Crystal; Space group; Case; Theory; Formation energy [eV per atom]; experiment
Tl4O4C; P21/m; -; r2SCAN; -1.01; -
Zn3Cu2S4; Cm; -; r2SCAN+rVV10; -0.67; -
Ca5CAs2; P21/c; -; r2SCAN; -0.89; -
BaCaSb2Te5; Cmcm; no spin; r2SCAN; -0.89; -
Mo2B2O9; P21/c; -; r2SCAN; -2.22; -
KSb3S6; C2/c; -; r2SCAN; -0.46; -
V3BaNS4; P21/c; -; r2SCAN; -1.47; -
RuSr3Sb3; P-6m2; -; r2SCAN; -0.70; -
AlCo2W3; P4/mmm; -; r2SCAN; -0.03; -
V4Si; C2/c; -; r2SCAN; -0.42; -
Cu2PdSb2; Pmn21; -; PBEsol; -0.19; -
NiO; Cmcm; -; r2SCAN+U; -1.04; NiO (α): formation enthalpy -240.6 kJ/mol (298 K)
SnFe7Nb4; P-3m1; -; PBEsol; -0.13; -
Mn2SnGe; Cmcm; -; r2SCAN; 0.08; -
Tl10Se4S; P4/n; -; HSE06+D3; -0.34; -
YLa5Ge4; Cc; -; r2SCAN; -0.87; -